DFT results

MgPt2Ni (space group I4/mmm), (100) surface, 7.8 Å film / r2SCAN+rVV10 / density of states N(E) averaged over approximately EF ± 0.2 eV: 0.592 states/eV per atom / maximum site-projected spin moment: 1.125 Bohr magnetons
Rh₄CuNi₃Al₄ (space group Amm2) / PBEsol / density of states N(E) averaged over approximately EF ± 0.4 eV: 0.672 states/eV per atom / mixing energy relative to RhCuAl and RhNiAl in the Fmmm structure: 9.197 meV/atom
Hf₃TiN (space group Amm2) / r2SCAN+rVV10+SOC / V/N: 17.4 Å³/atom
SrB₂C₂ (space group P4/mbm), (100) slab, slab thickness = 13.5 Å / HSEsol+SOC (remark: doubtful: it includes the strain energy of another functional's geometry) / surface formation energy: 2.11 J/m2
AsSeCl (space group C2/m), neutral Se vacancy, 36-atom cell / HSE06+D3(BJ) / calculated widest gap in the density of states around EF: 1.809 eV / calculated energy separation between the highest filled and lowest empty states: 1.809 eV
ThFeH₆ (space group R3̄m), neutral iron-on-thorium antisite, calculated in a cell of 32 atoms / HSE06 / average nearest-neighbor outward relaxation at the defect site: 0.047 Å / largest host-atom relaxation distance: 1.234 Å
Rh (space group R-3m), (0001) surface, 19.6 Å film / rVV10 / density of states N(E) averaged over approximately EF ± 0.2 eV: 1.670 states/eV per atom
PdNi2Ge2 (space group Pm), (010) surface, 9.2 Å film / r2SCAN+rVV10 / surface formation energy: 1.76 J/m2
Mg₂La₃In₄ (space group C2/m), (110) slab, slab thickness = 9.0 Å / r2SCAN / density of states N(E) averaged over approximately EF ± 0.2 eV: 0.570 states/eV per atom
Zn2Si2As3Sb (space group C2), Sn substituting for Sb, 1 in 4 / r2SCAN / a-axis lattice constant: 12.53 Å / cell length b: 5.704 Å / c: 5.720 Å / ⟨d⟩ from the doped site to its 4 NNs: 2.587 Å / atomic volume change ΔΩ/Ω0: 0.115 %
MgGa₁₂ (space group Im3̄) / PBEsol / a-axis lattice constant: 7.743 Å / ρ: 6.160 g/cm^3 / mean distance to the closest neighbouring atom: 2.809 Å / smallest interatomic separation: 2.805 Å
Mg2Pt (space group I4/mcm), (101) surface, 6.3 Å film / r2SCAN / surface formation energy: 1.21 J/m2
YZrBi (space group I4/mmm), (100) surface, 6.4 Å film / r2SCAN (remark: doubtful) / density of states N(E) averaged over approximately EF ± 0.2 eV: 1.367 states/eV per atom
ScAg₂GaS₄ (space group I4̄), mercury dopant on a gallium site, 1 in every 5 substituted / LDA (remark: doubtful: it includes the strain energy of another functional's geometry) / substitution energy E_sub: 2.41 eV
Sc4PdIn3, (110) film, about 9 Å thick (on the ordered crystal's own axes), with Tl for the outermost In / PBEsol / work function φ: 3.76 eV
1T-PtS₂, lithium dopant on a platinum site, 1 in every 9 substituted / PBEsol (remark: doubtful) / total spin magnetic moment of the cell: 0.391 Bohr magnetons / maximum site-projected spin moment: 0.051 Bohr magnetons
HfZrSSe₃ (space group Cm), sheet, 2 ML / LDA / ionization potential (IP): 5.89 eV
Ce₂Ni₂Al₃Si₅ (space group Cm) / PBEsol / heat of formation: -0.56 eV per atom
Co₄Ni (space group C2/m), (100) slab, slab thickness = 3.5 Å / rev-vdW-DF2+SOC / density of states N(E) averaged over approximately EF ± 0.2 eV: 1.309 states/eV per atom / maximum site-projected spin moment: 1.763 Bohr magnetons / maximum absolute site-resolved orbital moment m_orb: 0.104 Bohr magnetons
Ba₂PdSe (space group R3̄m), neutral barium-site vacancy, calculated in a cell of 28 atoms / mBEEF / maximum site-projected spin moment: 0.202 Bohr magnetons
SrTa₂O₆ (space group C2/m), (010) slab, slab thickness = 5.8 Å / HSE06 / calculated smallest valence-to-conduction band gap at the same k-point: 5.617 eV [lab value: bulk SrTa2O6 (orthorhombic, Pnma): band gap = 4.4 eV]
Ta3W12Mo (space group C2/m), Zr substituting for W (site 5 of 6), 1 in 36 / r2SCAN+D3(BJ)+SOC (remark: doubtful: it includes the strain energy of another functional's geometry) / substitution energy E_sub: 0.91 eV
Ba₃Er₂O₅Cl₂ (space group I4/mmm), neutral oxygen-site vacancy (6-fold site), calculated in a cell of 24 atoms / r2SCAN (remark: doubtful: the cell isn't fully relaxed) / calculated widest gap in the density of states around EF: 0.854 eV / calculated energy separation between the highest filled and lowest empty states: 0.087 eV
Ta₂Nb₂Ir₅ (space group Immm) / TM (remark: doubtful: it includes the strain energy of another functional's geometry) / heat of formation: -0.53 eV per atom